Calculated properties

Task: estimate the r²SCAN+rVV10 result for the reaction Ga-O + NH3 → Ga-NH2 + H-O of one molecule with one Ga-O bond in amorphous Ga2O3 (at one 1.88 Å bond picked as typical, with the attacked Ga bonded to 4 O, and the leaving O to 3 Ga at angles of 123° and 136° to the bond, at the transition state) (remark: a learned potential made the glass; other bonds change too; the attacked bond doesn't fully break).
Answer: Bader charge of the attacked Ga 1.95 e, Bader charge of the leaving O -1.31 e, Bader charge of the molecule's N -1.40 e and Bader charge of the transferred H 0.54 e

Q: What does r²SCAN+rVV10 give for the reaction Ga-O + HCl → Ga-Cl + H-O of one molecule with one Ga-O bond in vitreous InGaZnO4 (at one 1.87 Å bond picked as typical, with the attacked Ga bonded to 5 O, and the leaving O to 1 Ga, 2 Zn and 1 In at angles of 103°, 106° and 131° to the bond, in the product) (remark: a learned potential made the glass; other bonds change too; the molecule falls apart with no barrier; the attacked bond doesn't fully break)?
A: The Bader charge of the attacked Ga is 1.88 e, the Bader charge of the leaving O is -1.31 e, the Bader charge of the molecule's Cl is -0.67 e and the Bader charge of the transferred H is 0.63 e.